{"compound": "low-cristobalite SiO2(101) carrying 4.9 single silanol (≡Si–OH) sites per nm²", "system": "etch step (*CH2)2(*O)SiF + HF(g) → (*CH2)2SiF2 + *OH (HF breaking the Si-O back bond; CH2 in place of two of the site's O neighbours), 1.63 nm² cell", "method": "HSE06-D3(BJ)//r2SCAN+rVV10 with a CCSD(T) cluster correction", "remark": "r2SCAN+rVV10 missed its lab check on barriers", "E(TS) − E(adsorbed reactants) [eV]": 1.97, "ΔE‡ measured from the separated reactants [eV]": 1.36, "reverse barrier [eV]": 1.40}
{"compound": "Br-terminated Si(100)-(2×1), one Br per dimer atom", "system": "etch step (*Si)SiBr3 → *SiBr + SiBr2(g) (SiBr2 leaving; once the site has reacted with 2 HBr), 1.18 nm² cell", "method": "rev-vdW-DF2//r2SCAN+rVV10", "remark": "r2SCAN+rVV10 missed its lab check on barriers; includes the strain of a crowded layer", "activation barrier [eV]": 0.99, "E_TS − E_products(ads) [eV]": 1.15}